DFT results

- TiNb2N3 (space group P63/mmc): r²SCAN density 7.421 g/cm³, mean distance to the nearest neighbour 2.172 Å, lattice constant a 2.957 Å, lattice constant c 16.29 Å, mean distance from the Ti site to its 6 nearest neighbours 2.155 Å
- VY<sub>2</sub>AsO<sub>8</sub> (space group I-4m2, No. 119): r²SCAN density 4.508 g/cm³, mean distance to the nearest neighbour 1.803 Å, lattice constant a 7.101 Å, lattice constant c 6.307 Å, mean distance from V to its 4 nearest neighbours 1.711 Å
- TiPtNiAl (space group F-43m): r²SCAN density 9.810 g/cm³, mean distance to the nearest neighbour 2.624 Å, lattice constant a 6.060 Å, mean distance from the Pt site to its 8 nearest neighbours 2.624 Å
- CuHgAs (copper mercury arsenide) (space group P6<sub>3</sub>mc, No. 186): r²SCAN density 8.691 g/cm³, mean distance to the nearest neighbour 2.484 Å, lattice constant a 4.176 Å, lattice constant c 8.579 Å, mean distance from the Hg site to its 7 nearest neighbours 2.830 Å
- CsNaMg<sub>2</sub>As<sub>2</sub> (cesium sodium magnesium arsenide) (space group P4mm, No. 99): r²SCAN density 3.360 g/cm³, mean distance to the nearest neighbour 2.939 Å, lattice constant a 4.479 Å, lattice constant c 8.729 Å, mean distance from the Cs site to its 13 nearest neighbours 4.019 Å
- intermetallic TiMo<sub>3</sub> (space group P4/mmm, No. 123): r²SCAN density 8.904 g/cm³, mean distance to the nearest neighbour 2.721 Å, lattice constant a 3.145 Å, lattice constant c 6.331 Å, mean distance from the Ti site to its 8 nearest neighbours 2.746 Å
- Cd3MgO4 (space group Pmmm): HSE density 7.167 g/cm³, mean distance to the nearest neighbour 2.256 Å, lattice constant a 3.242 Å, lattice constant b 4.627 Å, lattice constant c 6.572 Å, mean distance from the Cd site to its 6 nearest neighbours 2.338 Å
- intermetallic AgAu<sub>2</sub>Al (space group P6<sub>3</sub>/mmc, No. 194): r²SCAN density 12.27 g/cm³, mean distance to the nearest neighbour 2.691 Å, lattice constant a 4.351 Å, lattice constant c 8.730 Å, mean distance from the Ag site to its 8 nearest neighbours 2.900 Å
- Cu<sub>4</sub>Cd<sub>4</sub>S<sub>7</sub>Se (space group P3m1, No. 156): r²SCAN density 4.901 g/cm³, mean distance to the nearest neighbour 2.353 Å, lattice constant a 3.877 Å, lattice constant c 26.22 Å, mean distance from the Cu site to its 4 nearest neighbours 2.305 Å
- intermetallic HfTaCu (space group P4/nmm, No. 129): GGA-PBEsol density 13.96 g/cm³, mean distance to the nearest neighbour 2.716 Å, lattice constant a 3.298 Å, lattice constant c 9.254 Å, mean distance from the Ta site to its 14 nearest neighbours 3.041 Å
- B<sub>2</sub>AsP (space group P-4m2, No. 115): r²SCAN density 4.190 g/cm³, mean distance to the nearest neighbour 2.000 Å, lattice constant a 3.292 Å, lattice constant c 4.662 Å, mean distance from the P site to its 4 nearest neighbours 1.983 Å
- Nb<sub>4</sub>Ta<sub>2</sub>TiZrGe<sub>4</sub> (space group I4mm, No. 107): r²SCAN density 9.246 g/cm³, mean distance to the nearest neighbour 2.667 Å, lattice constant a 5.331 Å, lattice constant c 14.70 Å, mean distance from Ti to its 5 nearest neighbours 2.724 Å, mean distance from Zr to its 5 nearest neighbours 2.736 Å
- LiSe (lithium selenide) (space group Cmce, No. 64): GGA-PBEsol density 3.913 g/cm³, mean distance to the nearest neighbour 2.561 Å, lattice constant a 7.494 Å, lattice constant b 7.463 Å, lattice constant c 5.215 Å, mean distance from the Li site to its 6 nearest neighbours 2.751 Å
- intermetallic LaGa<sub>2</sub> (space group I4<sub>1</sub>/amd, No. 141): r²SCAN density 6.472 g/cm³, mean distance to the nearest neighbour 2.767 Å, lattice constant a 4.366 Å, lattice constant c 14.99 Å, mean distance from the Ga site to its 3 nearest neighbours 2.509 Å
- Li2LaInTe4 (space group P2/m): r²SCAN density 5.413 g/cm³, mean distance to the nearest neighbour 2.994 Å, lattice constant a 7.522 Å, lattice constant b 4.387 Å, lattice constant c 7.639 Å, β of the conventional cell 108.8 °
- chalcopyrite GaCuS<sub>2</sub>: r²SCAN density 4.407 g/cm³, mean distance to the nearest neighbour 2.294 Å, lattice constant a 5.320 Å, lattice constant c 10.51 Å, mean distance from Cu to its 4 nearest neighbours 2.294 Å; vs lab value: density 4.35 g/cm³ (chalcopyrite), a = 5.34 Å (chalcopyrite, X-ray diffraction)
- A15 AuTa<sub>3</sub>, +0.5% (001) biaxial strain: r²SCAN density 17.25 g/cm³, mean distance to the nearest neighbour 2.684 Å, shortest distance from Au to its first shell of neighbours 2.910 Å, longest distance from Au to its first shell of neighbours 2.926 Å, strain normal to the (001) plane -0.284 %
- ZrNbPd2Ga2 (space group Pm): r²SCAN density 9.163 g/cm³, mean distance to the nearest neighbour 2.681 Å, mean distance from Nb to its 12 nearest neighbours 2.913 Å, mean distance from Zr to its 12 nearest neighbours 2.912 Å
- Rb<sub>2</sub>AuH (rubidium gold hydride) (space group R-3m, No. 166): HSE density 4.278 g/cm³, mean distance to the nearest neighbour 3.219 Å, lattice constant a 4.592 Å, lattice constant c 23.53 Å, mean distance from the Rb site to its 6 nearest neighbours 3.305 Å
- Ti<sub>6</sub>InGaN<sub>2</sub> (titanium indium gallium nitride) (space group Fm-3m, No. 225): r²SCAN density 5.854 g/cm³, mean distance to the nearest neighbour 2.241 Å, lattice constant a 8.277 Å, mean distance from In to its 12 nearest neighbours 2.926 Å, mean distance from Ga to its 12 nearest neighbours 2.926 Å
- NaPbH (sodium lead hydride) (space group P2<sub>1</sub>/m, No. 11): r²SCAN density 5.618 g/cm³, mean distance to the nearest neighbour 2.083 Å, lattice constant a 5.048 Å, lattice constant b 4.703 Å, lattice constant c 6.199 Å, β of the conventional cell 111.8 °
- Hg<sub>3</sub>K<sub>3</sub>Rb<sub>3</sub>Te<sub>2</sub>Se (space group Imm2, No. 44): r²SCAN density 4.994 g/cm³, mean distance to the nearest neighbour 3.528 Å, lattice constant a 5.879 Å, lattice constant b 17.68 Å, lattice constant c 8.378 Å, mean distance from Te to its 8 nearest neighbours 3.675 Å
- intermetallic Fe<sub>6</sub>Pt<sub>4</sub>NiPd (space group I4/mmm, No. 139): r²SCAN density 13.15 g/cm³, mean distance to the nearest neighbour 2.645 Å, lattice constant a 3.817 Å, lattice constant c 22.20 Å, mean distance from Pd to its 12 nearest neighbours 2.641 Å, mean distance from Ni to its 12 nearest neighbours 2.641 Å
- Sr<sub>2</sub>SiO<sub>4</sub> (space group I4/mmm, No. 139): HSE density 5.289 g/cm³, mean distance to the nearest neighbour 2.027 Å, lattice constant a 3.703 Å, lattice constant c 12.24 Å, mean distance from the Si site to its 6 nearest neighbours 1.831 Å; vs lab value: Sr2SiO4 (orthorhombic, Pnma): density 4.5 g/cm³ (298 K)
- InMoOCl<sub>4</sub> (space group C2, No. 5): r²SCAN+rVV10 density 3.739 g/cm³, mean distance to the nearest neighbour 2.269 Å, lattice constant a 11.83 Å, lattice constant b 4.019 Å, lattice constant c 7.300 Å, β of the conventional cell 109.4 °
- NaPt2Se3 (space group R-3m): r²SCAN density 7.774 g/cm³, mean distance to the nearest neighbour 2.571 Å, lattice constant a 7.401 Å, lattice constant c 17.56 Å, mean distance from the Na site to its 6 nearest neighbours 3.154 Å
- intermetallic SrCaHg<sub>2</sub>Sn<sub>2</sub> (space group P3m1, No. 156): GGA-PBEsol density 7.935 g/cm³, mean distance to the nearest neighbour 2.995 Å, lattice constant a 4.859 Å, lattice constant c 7.843 Å, mean distance from the Hg site to its first shell of neighbours 2.989 Å
- Mg2CdZnSe4 (space group P3m1): r²SCAN density 4.323 g/cm³, mean distance to the nearest neighbour 2.541 Å, lattice constant a 4.189 Å, lattice constant c 13.71 Å, mean distance from the Se site to its 4 nearest neighbours 2.568 Å
- LiCd<sub>2</sub>GaS<sub>4</sub> (lithium cadmium gallium sulfide) (space group I-42m, No. 121): r²SCAN density 3.928 g/cm³, mean distance to the nearest neighbour 2.372 Å, lattice constant a 5.748 Å, lattice constant c 11.00 Å, mean distance from the Cd site to its 4 nearest neighbours 2.535 Å
- intermetallic TiCuIn (space group P6<sub>3</sub>/mmc, No. 194): r²SCAN density 7.575 g/cm³, mean distance to the nearest neighbour 2.677 Å, lattice constant a 4.449 Å, lattice constant c 5.785 Å, mean distance from the Ti site to its 14 nearest neighbours 2.940 Å
- W3NbRh2 (space group Fmm2): r²SCAN density 14.70 g/cm³, mean distance to the nearest neighbour 2.586 Å, lattice constant a 5.064 Å, lattice constant b 8.685 Å, lattice constant c 8.736 Å, mean distance from the Nb site to its 5 nearest neighbours 2.654 Å
- Na<sub>3</sub>K<sub>3</sub>SbAs<sub>2</sub>H<sub>3</sub> (space group R3, No. 146): r²SCAN density 2.433 g/cm³, mean distance to the nearest neighbour 2.298 Å, lattice constant a 8.991 Å, lattice constant c 13.48 Å, mean distance from Sb to its nearest neighbour 1.739 Å, mean distance from As to its nearest neighbour 1.544 Å